formula  symmetry  method  total magnetic moment per atom [μB per atom]
PaTiO4  P2/c  r²SCAN  0.00
cesium cerium indium bromide (CsCeIn2Br6)  No. 146  r2SCAN+U  0.10
gadolinium iridium aluminum germanide (Gd2IrAl4Ge2)  No. 139  r²SCAN  0.00
Cs2WOF5  I4mm  r2SCAN+U  0.11
manganese tantalum sulfide (MnTa3S8)  No. 186  r²SCAN  0.37
cobalt germanide (Co2Ge3)  No. 15  r²SCAN  0.03
BaEu2O8P2  No. 166  r²SCAN  1.08
lithium lead plutonium oxide (LiPbPuO5)  No. 15  r2SCAN+U  0.00
sodium cobalt fluoride (Na3CoF7)  No. 8  r2SCAN+U  0.09
lithium manganese tungsten oxide (Li4MnWO6)  No. 5  r2SCAN+U  0.42
lithium lead uranium selenide (Li2Pb3USe6)  No. 12  r2SCAN+rVV10  0.00
iron cobalt phosphide (FeCo3P4)  No. 6  r²SCAN  0.04